crystal; space group; system; method; result; measured
rock-salt magnesium oxide; -; -; DFT-PBEsol; "G_VRH 124.9 GPa; Hill Young's modulus EH 293.5 GPa; elastic stiffness c11 285.3 GPa; elastic stiffness c12 83.23 GPa; elastic stiffness c44 143.9 GPa; Poisson's ratio νH in the Hill approximation 0.175"; shear modulus 128 GPa (cubic, polycrystal, 293 K), Young's modulus 332 GPa (Kodak Irtran 5), C11 289.2 GPa (single crystal, 298 K), C12 96.4 GPa (single crystal, 300 K, resonant ultrasound spectroscopy), C44 154.6 GPa (rock-salt, single crystal, 293 K), Poisson's ratio 0.18 (298 K)
ScCu2InO4; C2/m; (010) slab, 8.1 Å film; DFT-HSE06; calculated minimum direct band gap 1.948 eV; -